{"compound": "SiO2", "space_group": "R-3c", "method": "DFT-r2SCAN", "G [GPa]": 87, "E-modulus [GPa]": 214, "experimental value": "SiO2 (amorphous): shear modulus 30 GPa (quartz fiber); SiO2 (amorphous, silica glass): Young's modulus 76 GPa"}
{"compound": "Sc₆Os₆InGa₁₆", "space_group": "No. 225", "method": "DFT-r2SCAN", "G [GPa]": 66, "E-modulus [GPa]": 169}
{"compound": "2H-YCuO₂", "method": "DFT-r2SCAN", "G [GPa]": 36, "E-modulus [GPa]": 99}
{"compound": "GaAsO₄", "space_group": "No. 113", "method": "DFT-r2SCAN", "G [GPa]": 125, "E-modulus [GPa]": 317}
{"compound": "TlV₄Se₆S₂", "space_group": "No. 8", "method": "DFT-r2SCAN", "G [GPa]": 12, "E-modulus [GPa]": 31}
{"compound": "CrV₃MoO₁₂", "space_group": "No. 5", "method": "r2SCAN+U", "G [GPa]": 52, "E-modulus [GPa]": 126}
{"compound": "Lu2Ac3Al3O12", "space_group": "Ia-3d", "method": "DFT-r2SCAN", "G [GPa]": 74, "E-modulus [GPa]": 189}
{"compound": "HfFeAl", "space_group": "No. 74", "method": "DFT-r2SCAN", "G [GPa]": 95, "E-modulus [GPa]": 232}